Simulation summary

Q: What does MACE-MPA-0 (machine-learned potential) give for Ga$_6$Hg$_2$CdHf$_3$ [C2/m]?
A: The isotropic shear modulus μ (Hill approximation) is 40.73 GPa, the VRH Young's modulus is 107.3 GPa, the maximum phonon frequency at Γ (simulation cell) is 179.1 cm-1, the E$_{mix}$ (ref. HfHgGa$_2$ and HfCdGa$_2$, both P4/mmm) is 0.591 meV per atom, the VRH Poisson's ratio is 0.317 and the longitudinal sound speed in the polycrystalline material is 3.714 km s⁻¹.

Task: estimate the DFT-HSE06 result for the AlCo$_2$Ru (1 1 0) surface [Fm$\bar{3}$m] (film thickness 4.1 Å) (remark: doubtful).
Answer: work function 4.82 eV

Q: What does PET-OMAD-S (machine-learned potential) give for the Ag$_4$Au$_4$Pt (0 0 1) surface [I4/mmm] (film thickness 4.1 Å)?
A: The surface energy γ is 1.27 J/m2.

Task: estimate the DFT-r2SCAN result for In-site Zn (site 2 of 2) in Ga$_5$In$_3$Sb$_8$ [P$\bar{4}$m2] (substituted fraction x = 1/6) (remark: doubtful).
Answer: substitutional energy 0.22 eV

Task: estimate the DFT-r2SCAN result for Ag-site Ni (8-fold site) in CuAg$_4$Mg$_5$ [P4/mmm] (substituted fraction x = 1/16).
Answer: unit cell dimension a 3.241 Å, cell length c 16.41 Å, mean dopant–neighbour distance over the 8 closest atoms 2.728 Å and volumetric strain based on volume per atom -1.276 %

Task: estimate the DFT-PBEsol result for RhCo$_4$SrP$_2$ [Immm].
Answer: volume 13.5 Å^3/atom

Q: What does HSE06+D3(BJ) give for a two-dimensional structure of Bi$_4$Sb$_2$S$_2$Te$_7$ [P1] (thickness of 2 layers) (remark: doubtful)?
A: The EA is 4.84 eV.

Q: What does DFT-HSE06 give for a thin film exposing the (010) face of Pd$_2$Nb (thickness ≈ 10 Å, Ag substituted for the outermost Pd)?
A: The density of electronic states g(E) within roughly 0.2 eV on either side of the Fermi level is 0.504 states/eV per atom.

Task: estimate the rVV10 result for a two-dimensional structure of Ga$_2$InTeSe$_2$ [Cm] (1-layer).
Answer: direction-averaged hole mass m$_h$ (harmonic mean) 0.240 m₀

Q: What does DFT-r2SCAN give for the Al$_5$V (10$\bar{1}$0) surface [P6$_3$22] (film thickness 8.4 Å)?
A: The surface energy γ is 1.68 J/m2.

Task: estimate the DFT (LDA) result for the ZnTi$_3$N (10$\bar{1}$0) surface [P6$_3$/mmc] (film thickness 9.8 Å).
Answer: work function 4.35 eV

Q: What does MVS give for Fe-site Au in ZnFe$_4$W [F$\bar{4}$3m] (substituted fraction x = 1/16)?
A: The density of electronic states g(E) within roughly 0.4 eV on either side of the Fermi level is 0.622 states/eV per atom, the spin polarization near the Fermi level is -4.85 %, the total spin magnetic moment of the cell is 33.04 Bohr magnetons and the largest local magnetic moment (spin contribution) is 2.642 Bohr magnetons.

Q: What does HSE06+D3(BJ) give for Sb substituting for Se (site 1 of 6) in NbMo3Se6Te2 [P1] (1 in 12) (remark: doubtful: the average over energy may be far from the value at the Fermi level itself, and can even change the other way)?
A: The density of electronic states g(E) within roughly 0.4 eV on either side of the Fermi level is 0.265 states/eV per atom.

Q: What does DFT-PBEsol give for a neutral Sn vacancy (next to 1 Ni, 4 Pd and 4 Sn) in Sn$_6$NiPd$_3$ [P2$_1$/c] (supercell size: 40 atoms, reference: pure elements)?
A: The formation energy E$_f$ is 1.49 eV.

Q: What does DFT-r2SCAN give for the Ni$_7$PdFe$_4$ (0 0 1) surface [P$\bar{1}$] (film thickness 18.4 Å)?
A: The surface energy γ is 2.28 J/m2.

Q: What does DFT-r2SCAN give for NbWCrN3 [Cm]?
A: The density of electronic states g(E) within roughly 0.4 eV on either side of the Fermi level is 0.212 states/eV per atom and the largest local magnetic moment (spin contribution) is 3.061 Bohr magnetons.